CdZn$_{5}$SSe$_{5}$ (Pm, monoclinic) (in the MgZn$_{5}$SSe$_{5}$ lattice) was studied in r2SCAN, where its static dielectric constant κ equals 9.
La$_{2}$Au$_{3}$Ag (Pmm2, orthorhombic) (in the La$_{2}$Au$_{3}$Cu lattice) was studied in EV93, where its DOS within ~0.2 eV of E$_{F}$ equals 0.724 states/eV per atom.
Hf$_{2}$GeAs$_{3}$ (P$\bar{4}$m2, tetragonal) was studied in BEEF-vdW, where its DOS within ~0.2 eV of E$_{F}$ equals 0.332 states/eV per atom.
Within r2SCAN, TaW$_{2}$MoP$_{4}$ (P3m1, trigonal) is found to have a cell parameter a of 3.253 angstrom, a cell length c of 12.88 angstrom, a density ρ of 10.81 g/cm³ and a mean nearest-neighbour distance of 2.466 angstrom.
ScPtPdIn (F-43m) was studied in optB88-vdW, where its average volume per atom equals 18 Å3/atom.
Within LAK, MnFe$_{2}$Al (Fm$\bar{3}$m, cubic) (remark: not the ground state) is found to have a DOS within ~0.2 eV of E$_{F}$ of 1.067 states/eV per atom, an average v$_{F}$ of 2.705 10⁵ m/s, a spin polarization near the Fermi level of -68.47 % and a maximum local spin moment of 3.359 μB.
Within PBEsol, SrNi$_{2}$Si$_{2}$N (I4/mmm, tetragonal) is found to have a C$_{33}$ of 292.8 GPa, a C$_{44}$ of 65.36 GPa, a polycrystalline Poisson's ratio ν (Hill average) of 0.314, a v$_{L}$ (polycrystal) of 6.305 km s⁻¹, a transverse acoustic velocity v$_{T}$ in polycrystalline form of 3.283 km s⁻¹ and a Debye temperature from elastic constants of 451.1 K.
Within PBEsol, CuAl (P6/mmm, hexagonal) is found to have a DOS within ~0.2 eV of E$_{F}$ of 0.283 states/eV per atom.
Within SevenNet-l3i5 (machine-learned potential), Ti$_{3}$InN$_{2}$ (P6$_{3}$/mmc, hexagonal) is found to have a C$_{44}$ of 60.91 GPa, a polycrystalline Poisson's ratio ν (Hill average) of 0.296, a v$_{L}$ (polycrystal) of 6.779 km s⁻¹, a transverse acoustic velocity v$_{T}$ in polycrystalline form of 3.649 km s⁻¹ and a Debye temperature from elastic constants of 518.4 K.
A15 V3Au (Pm-3n) (-0.8% biaxial strain in the (110) plane) was studied in r2SCAN, where its DOS within ~0.2 eV of E$_{F}$ equals 1.614 states/eV per atom, its ΔE vs. the undeformed cell equals 1.691 meV/atom and its average in-plane stress (tensile positive) equals -2.449 GPa.
AgCuCdSnS$_{4}$ (I$\bar{4}$, tetragonal) was studied in PBEsol, where its Hill shear modulus equals 20.22 GPa, its Young's modulus (Voigt–Reuss–Hill average) equals 55.23 GPa, its C$_{11}$ equals 85.45 GPa, its C$_{12}$ equals 62.92 GPa, its C$_{13}$ equals 59.66 GPa and its C$_{33}$ equals 81.53 GPa.
WRuCoIr (Pmmm, orthorhombic) was studied in PET-OMat-S (machine-learned potential), where its wavenumber of the lowest-lying optical phonon at the Brillouin zone centre (negative if imaginary) equals 90.92 1/cm.